{"compound": "ordered Zr0.5Hf0.5N", "space_group": "Pmmn", "method": "DFT-PBEsol", "V/N [Å³/atom]": 11.6}
{"compound": "AlBaSc", "space_group": "I4/mmm", "method": "hybrid DFT (HSE06)", "theoretical band gap [eV]": 0.00}
{"compound": "NbN (niobium mononitride)", "space_group": "I4_1md", "system": "-2.4% biaxial strain parallel to (001)", "method": "mBJ", "remark": "doubtful: the gap is so narrow that the bands may be crossed or inverted", "theoretical band gap [eV]": 0.12, "measured": "unstrained NbN (δ, cubic, Fm-3m): band gap = 0 eV (a metal, no gap)"}
{"compound": "Sc2O2ClBr", "space_group": "Pmm2", "method": "DD-RSH-CAM", "theoretical band gap [eV]": 6.59}